{"formula": "gaseous CoO(CH2CHCH2)(CO)2", "xc": "ωB97X-D3(BJ)", "remark": "a species has a lower, rearranged form", "dipole moment [D]": 3.59}
{"formula": "hexagonal germanium dioxide", "case": "Bᵢ, in the lowest form on its migration path", "xc": "DFT-HSE06", "remark": "depends on the cell's size; a rival form or path lies close; not checked against measurements", "lowest principal value of the elastic dipole (positive if it expands the crystal) (charge +3, Fermi level at the valence band top) [eV]": -10.7, "middle principal value of the elastic dipole (positive if it expands the crystal) (charge +3, Fermi level at the valence band top) [eV]": -3.4, "highest principal value of the elastic dipole (positive if it expands the crystal) (charge +3, Fermi level at the valence band top) [eV]": 0.2}
{"formula": "GaSb (gallium antimonide)", "sg": "F4̄3m", "case": "Zn_i at the Ga-terminated core of the 90° Shockley partial, Burgers vector 1/6⟨112⟩, line along ⟨110⟩, glide plane (111), core structure: glide set, with the double-period reconstruction, one defect per 17.3 Å of line", "xc": "DFT-r2SCAN", "remark": "this method missed its lab check in Si", "binding energy to the dislocation (positive if they attract, charge 0) [eV]": 0.72}
{"formula": "α-cristobalite SiO2(101) with 4.9 single silanols per nm²", "case": "band of the antisymmetric Ga-C stretch of CH3 bonded to Ga (2 modes per cell) at the reacting site after the step Hf-O-H* + GaMe3 → Hf-O-GaMe2* + CH4 (earlier: HfCl4 binds at O-H and loses Cl as HCl, then H2O replaces the grafted group's Cl with OH, releasing HCl (three times)), 1.6 nm² cell", "xc": "rev-vdW-DF2", "remark": "the product may have lower forms", "mean length of the stretching bonds [Å]": 1.959}
{"formula": "a Ga vacancy with added H near the interface of Al2O3 on As-terminated In0.5Ga0.5As(001)", "case": "5.4 Å into the In0.5Ga0.5As from interface 1, the upper As-terminated (001) face of In0.5Ga0.5As against Al2O3", "xc": "DFT-HSE06", "remark": "one site in one model", "net spin moment (charge state 0) [μB]": 0.00, "length of the H atom's shortest bond, to As (charge state 0) [Å]": 1.528, "intrinsic atomic orbital (IAO) charge of the H atom (charge state 0) [e]": 0.02}
{"formula": "cubic Y2O3", "sg": "Ia-3", "case": "Co on Y's site, charge +2, spin 3, on the Y site with 6 O at a mean 2.28 Å, about C1 symmetry, nucleus: O with 1 Co at 1.85 Å and 3 Y at 2.41 to 2.48 Å, 1.85 Å from the atom with the most spin", "xc": "r2SCAN on HSE06 geometries", "remark": "a lower, rearranged state exists; in a test radical the isotropic part was over 25% off the all-electron value", "isotropic ¹⁷O hyperfine coupling a [MHz]": -15.9, "axial ¹⁷O hyperfine coupling b (A∥ = a + 2b) [MHz]": -2.58}
{"formula": "clean Pt(111)", "case": "ordered monolayer of the thiol C6H5F9S (R-SH → RS* + ½ H2, R = 1H,1H,2H,2H-perfluorohexyl), 3 molecules per nm², 1 per cell", "xc": "r2SCAN+rVV10 on rev-vdW-DF2 geometries", "remark": "not checked against measurements", "reaction energy per molecule (from the uncoated surface and the gas, negative if favourable) [eV]": -2.35, "work function of the uncoated surface [eV]": 5.84}
{"formula": "GeSe₂ (amorphous)", "case": "one H2 molecule, at one cell's lowest site, centred 3.45 Å from the nearest atom of the undisturbed glass, closest contact H to Se 3.25 Å, at rest", "xc": "r2SCAN+rVV10", "remark": "a learned potential made the glass", "Bader charge of the molecule [e]": -0.02, "bond length in the molecule [Å]": 0.748, "largest displacement of an atom of the glass [Å]": 0.10, "strain energy of the glass [eV]": 0.00}
{"formula": "amorphous mixed oxide of indium, gallium and zinc in the atomic proportions 1:2:1", "case": "metal with a share of the trapped electrons at interstitial H (charge -1; with two electrons trapped on metals)", "xc": "LAK ΔSCF on r2SCAN geometries", "remark": "not checked against measurements; a learned potential made the glass; some sites may ionize in a larger cell; some sites include a lasting rearrangement of the glass; most sites are probably less stable than at charge +1", "scatter (1σ) of the core-level Zn 2p binding-energy shift (over 10 sites where that is Zn) [eV]": 0.32}
{"formula": "bixbyite indium oxide", "case": "Bi_In, charge +1, spin 1/2, on the In site with 6 O at a mean 2.19 Å, about C2 symmetry, nucleus: In with 6 O at 2.12 to 2.26 Å, 3.42 Å from the atom with the most spin, mean of 2 alike", "xc": "DFT-HSE06", "net spin on the atom (in its Voronoi cell) [electrons]": -0.001, "net s spin on the atom (in its PAW sphere) [electrons]": -0.001, "net p spin on the atom (in its PAW sphere) [electrons]": -0.002}
{"formula": "substitutional Al on an Ga site with added F near the amorphous HfO₂/amorphous InGaZnO₄ interface", "case": "2.9 Å into the amorphous InGaZnO4 from interface 1", "xc": "DFT-r2SCAN", "remark": "one site in one model; not checked against measurements", "binding energy (positive if bound) relative to interstitial F 5.0 Å into the amorphous InGaZnO4 (Fermi level at the VBM of amorphous InGaZnO4) [eV]": 0.86}
{"formula": "clean Cu(100)", "case": "Cl atom (bonded to Mo, and to 2 Cu of the surface) of intact adsorbed MoO2Cl2, coverage 0.99 per nm²", "xc": "PBEsol ΔSCF on r2SCAN+rVV10 geometries", "remark": "not checked against measurements; at best metastable, as a reacted form is lower", "core-level Cl 2p3/2 binding-energy shift (relative to Cl bonded to Mo in gaseous MoO2Cl2, after adding the adsorbate-free surface's work function) [eV]": -3.41}